- a-HfO$_{2}$ (6.7 OH/nm²), N atom (bonded to 2 C and Al, and to Hf of the surface) of intact adsorbed Al(NMe2)3, adsorbed at a surface density of 0.84 × 10¹⁴ per cm²: PBEsol ΔSCF on r²SCAN+rVV10 geometries (remark: not checked against measurements; one small patch, and a learned potential made the glass; at best metastable, as a reacted form is lower) N 1s binding energy shift relative to N bonded to 2 C and Al in gas-phase Al(NMe2)3 -0.63 eV
- (101) face of alpha-cristobalite (SiO$_{2}$) bearing 4.9 fluorine atoms per square nanometer, N atom (in C2H6N; bonded to 2 C, and to Si of the surface) of reacted Zr(NMe2)4 (split into C6H18FN3Zr (with F from the slab, on O and Si) and C2H6N (on Si)), adsorbed at a surface density of 0.61 × 10¹⁴ per cm²: PBEsol ΔSCF on r²SCAN+rVV10 geometries (remark: not checked against measurements; other products may be lower) ΔE$_{b}$(N 1s) vs. gas-phase Zr[N(CH3)2]4 (N bonded to 2 C and Zr) 2.21 eV
- Ir(111) (clean surface), N atom (bonded to 2 C and Zr, and to Ir of the surface; one of 3 alike) of intact adsorbed ZrCp(NMe2)3, adsorbed at a surface density of 0.98 × 10¹⁴ per cm²: RPBE ΔSCF on r²SCAN+rVV10 geometries (remark: not checked against measurements; at best metastable, as a reacted form is lower) core-level N 1s binding-energy shift (relative to N bonded to 2 C and Zr in gaseous ZrCp(NMe2)3, a mean over 3 such atoms, after adding the adsorbate-free surface's work function) 1.45 eV
- Si$_{3}$N$_{4}$ on polar-face GaN, N atom (bonded to 3 Ga at 1.84 to 1.85 Å; 0.0 Å from the defect's centre; 0.9 Å into the GaN from the interface at the N face (000-1) of GaN) at an N dangling bond (backed by three Ga) (charge -1; 0.9 Å into the GaN from the interface at the N face (000-1) of GaN) in a stack: HSE06 ΔSCF (remark: atoms' shifts narrowly missed their lab check; one small model of the interface) change in the same atom's N 1s binding energy on introducing the defect -2.46 eV
- bare (001) surface of C54-TiSi$_{2}$, N atom (in C6H18HfN3; bonded to 2 C and Hf) of reacted HfCp(NMe2)3 (split into C6H18HfN3 (on Si and Ti) and C5H5 (on Ti)), adsorbed at a surface density of 0.64 × 10¹⁴ per cm²: RPBE ΔSCF on r²SCAN+rVV10 geometries (remark: not checked against measurements; the thin slab distorts; the surface is metastable, as it has a lower form; other products may be lower; the hole is probably overscreened in this small cell; a charge-transfer final state, so the main line may lie higher) core-level N 1s binding-energy shift (relative to N bonded to 2 C and Hf in gaseous HfCp(NMe2)3, a mean over 3 such atoms, after adding the adsorbate-free surface's work function) -1.03 eV
- a-Ta$_{2}$O$_{5}$ (4.7 OH/nm²), N atom (in C9H24N3Zr; bonded to 2 C and Zr; N-C 1.45 Å, N-Zr 2.03 Å; one of 2 alike) of the adsorbed product of the step O-H* + Zr(NEtMe)4 → O-Zr(NEtMe)3* + HNEtMe, adsorbed at a surface density of 0.79 × 10¹⁴ per cm²: HSE06 ΔSCF on r²SCAN+rVV10 geometries (remark: not checked against measurements; one small patch, and a learned potential made the glass; the surface is metastable, as it has a lower form; the product may have lower forms) N 1s photoemission binding-energy shift ΔE$_{b}$ from the N site bonded to 2 C and Zr in an isolated TEMAZr molecule -0.32 eV
- hydroxylated h-La$_{2}$O$_{3}$(0001) with 10.0 OH nm⁻², N atom (in C7H12HfNO; bonded to 2 C and Hf, and to La of the surface) of the adsorbed product of the step O-Hf(C5H5)(NMe2)2* + H2O → O-Hf(C5H5)(NMe2)(OH)* + HNMe2 (earlier: HfCp(NMe2)3 binds at O-H and loses NMe2 as HNMe2), adsorbed at a surface density of 0.83 × 10¹⁴ per cm²: r²SCAN ΔSCF on r²SCAN+rVV10 geometries (remark: not checked against measurements; one of several forms of this termination; the surface is metastable, as it has a lower form; the product may have lower forms; a little less sure, as it converged slowly) core-level shift of N 1s, referenced to N bonded to 2 C and Hf in isolated HfCp(NMe2)3, mean of 3 such atoms -1.63 eV, final-state effect in the N 1s core-level binding energy shift with respect to N coordinated to 2 C and Hf in gas-phase (C5H5)Hf(NMe2)3, averaged over 3 such atoms -0.88 eV
- SiO$_{2}$/Si$_{3}$N$_{4}$, N atom (bonded to 2 Si at 1.68 to 1.72 Å and 1 Al at 1.86 Å; bonded to the added Al; 2.9 Å into the amorphous Si3N4 from the interface) at a Si dangling bond (backed by three N) with Al in place of the Si (charge -1; spin moment 1 μB; 2.1 Å into the amorphous Si3N4 from the interface) in a stack: r²SCAN ΔSCF on HSE06 geometries (remark: atoms' shifts narrowly missed their lab check; one small model of the interface; the mean of any spin-split line) change in the same atom's N 1s binding energy on introducing the defect -1.64 eV